Calculated properties

| Formula | Space group | Functional | Remark | Enthalpy of formation [eV atom⁻¹] |
|---|---|---|---|---|
| ordered Sn$_{0.25}$Ge$_{0.75}$Te$_{0.125}$S$_{0.125}$Se$_{0.75}$ | #8 | SevenNet-l3i5 (machine-learned potential) | doubtful: it includes the strain energy of another functional's geometry | -0.25 |